Computed values

1. SnSiGe2 (space group P-4m2), neutral Si vacancy, 32-atom cell, from the pure elements: PET-MAD-S 1.6 (machine-learned potential) ΔE$_{f}$ 2.26 eV
2. (110)-oriented RuCoAl$_{2}$ surface (space group P4/mmm), film thickness 4.1 Å: PBEsol mean NN distance 2.429 Å, z$_{max}$ − z$_{min}$ of the slab's atomic positions 2.209 Å, shortest interatomic contact 2.399 Å
3. (11-20)-oriented Al$_{2}$PSb surface (space group R3m), film thickness 18.5 Å: HSE06 electron affinity χ 4.22 eV
4. rock-salt CsCl (space group Fm-3m), (001) surface, 10.3 Å film: PBEsol E$_{surf}$ 0.10 J m⁻²
5. Hf2TiS6 (space group C2/m): PET-OMat-S+D3(BJ) (machine-learned potential) average volume per atom 20.5 Å³/atom
6. Ge$_{2}$Bi$_{3}$SbTe$_{8}$ (space group Pm), atomically thin sheet, layer number N = 1: HSE06@PBE calculated bandgap energy 1.34 eV
7. theta-Al2Cu (space group I4/mcm), (100) surface, 12.2 Å film: PET-OMat-S (machine-learned potential) E$_{surf}$ 1.23 J m⁻²
8. rock-salt TiN (space group Fm-3m): revPBE mean density of states in a window of roughly ±0.4 eV centred on E$_{F}$ 0.395 states/eV per atom
9. VS$_{2}$ (space group P-3m1), atomically thin sheet, layer number N = 1: PBE+D3(BJ) mean density of states in a window of roughly ±0.2 eV centred on E$_{F}$ 0.778 states/eV per atom
10. (11-20)-oriented CdHgSTe surface (space group P3m1), film thickness 8.7 Å: HSE06 calculated bandgap energy 1.99 eV
11. W$_{2}$Se$_{3}$S (space group Cm), atomically thin sheet, 2-layer slab: PET-MAD-S 1.6+D3(BJ) (machine-learned potential) energy of cleavage 0.48 J m⁻²
12. HfTaO4 (space group R-3m): PW91 (remark: doubtful: it includes the strain energy of another functional's geometry) ΔH$_{f}$ -2.97 eV atom⁻¹
13. Sc2AuGaTe5 (space group P3m1), neutral Au interstitial, 36-atom cell, from the pure elements: rev-vdW-DF2 ΔE$_{f}$ 0.00 eV
14. GeSiCSn (space group P3m1), neutral Sn vacancy defect (site 2 of 3), 36-atom cell, μ$_{i}$ = μ$_{i}$(pure element): PBE (remark: doubtful: it includes the strain energy of another functional's geometry) ΔE$_{f}$ -2.37 eV
15. (100)-oriented CaMnSi surface (space group P4/nmm), film thickness 3.9 Å: MACE-MPA-0 (machine-learned potential) E$_{surf}$ 1.16 J m⁻²
16. reidite (ZrSiO$_{4}$) (space group I4$_{1}$/a), (101) face, film thickness 12.9 Å: r²SCAN+rVV10 electron affinity χ 2.01 eV